Calculated properties

HSE06 on r2SCAN geometries run on amorphous InGaZnO4, Zn atom (bonded to 4 O; 2.44 Å from the defect) at interstitial H (charge -1; as a hydroxyl; nearest metals Zn at 2.4 Å, Zn at 2.4 Å, Zn at 2.5 Å, In at 2.7 Å and Ga at 2.8 Å) (remark: such values missed their lab check; a learned potential made the glass; metals trap two of the electrons, and in HSE06 such forms are almost never as stable as charge +1; includes a lasting rearrangement of the glass) finished: C_Q(⁶⁷Zn) = 18.6 MHz
LAK on r2SCAN geometries run on amorphous Ga-Zn oxide (Ga:Zn = 1:1), Zn atom (bonded to 4 O; 2.81 Å from the defect) at an O vacancy holding two H (charge +2; as one H on metal and a hydroxyl; the missing O was bonded to 2 Ga and 1 Zn; nearest metals Ga at 1.7 Å, Ga at 2.1 Å, Zn at 2.2 Å, Zn at 3.3 Å and Zn at 3.5 Å) (remark: such values missed their lab check; a learned potential made the glass) finished: C_Q(⁶⁷Zn) = 31.5 MHz
HSE06 on r2SCAN geometries run on amorphous 5:1:3 indium-gallium-zinc oxide, Zn atom (bonded to 4 O; 3.25 Å from the defect) at an O vacancy holding two H (charge +2; as one H on metal and a hydroxyl; the missing O was bonded to 2 In and 1 Zn; nearest metals In at 2.0 Å, In at 2.1 Å, Zn at 2.3 Å, In at 3.2 Å and Zn at 3.3 Å) (remark: such values missed their lab check; a learned potential made the glass) finished: C_Q(⁶⁷Zn) = -18.7 MHz
HSE06 on r2SCAN geometries run on amorphous 5:1:6 indium-gallium-zinc oxide, Zn atom (bonded to 4 O; 3.57 Å from the defect) at an O vacancy holding two H (charge +2; as one H on metal and a hydroxyl; the missing O was bonded to 2 In and 1 Ga; nearest metals Ga at 1.7 Å, In at 2.1 Å, Zn at 3.2 Å, In at 3.3 Å and Zn at 3.4 Å) (remark: such values missed their lab check; a learned potential made the glass) finished: C_Q(⁶⁷Zn) = -18.8 MHz
LAK on r2SCAN geometries run on amorphous 1:3:2 indium-gallium-zinc oxide, Zn atom (bonded to 4 O; 3.66 Å from the defect) at an O vacancy holding one H (charge +1; as H on metal; the missing O was bonded to 1 In, 1 Ga and 1 Zn; nearest metals Zn at 1.8 Å, In at 2.2 Å, Ga at 2.7 Å, Zn at 3.3 Å and Zn at 3.7 Å) (remark: such values missed their lab check; a learned potential made the glass) finished: C_Q(⁶⁷Zn) = 19.2 MHz
LAK on r2SCAN geometries run on amorphous gallium zinc oxide with an atomic Ga:Zn ratio of 5:1, Zn atom (bonded to 3 O; to 4 O without the defect; 1.56 Å from the defect) at an O vacancy (charge 0; the missing O was bonded to 2 Ga and 2 Zn; nearest metals Zn at 1.6 Å, Ga at 1.6 Å, Zn at 2.2 Å, Ga at 2.3 Å and Ga at 3.2 Å) (remark: such values missed their lab check; a learned potential made the glass) finished: C_Q(⁶⁷Zn) = -10.6 MHz
HSE06 on r2SCAN geometries run on amorphous 2:1:2 indium-gallium-zinc oxide, Zn atom (bonded to 3 O; to 4 O without the defect; 1.49 Å from the defect) at an O vacancy (charge 0; the missing O was bonded to 1 In, 1 Ga and 2 Zn; nearest metals Zn at 1.5 Å, Ga at 1.7 Å, In at 1.9 Å, Zn at 2.6 Å and Zn at 3.6 Å) (remark: such values missed their lab check; a learned potential made the glass; the sign means little, as η is near 1) finished: C_Q(⁶⁷Zn) = 8.5 MHz
r2SCAN with semicore states run on amorphous 1:1:2 indium-gallium-zinc oxide, Zn atom (bonded to 4 O at 1.94 to 2.02 Å) (the lower in coupling of 2 such), pristine, quenched model 1 (remark: such values missed their lab check; a learned potential made the glass) finished: C_Q(⁶⁷Zn) = -11.4 MHz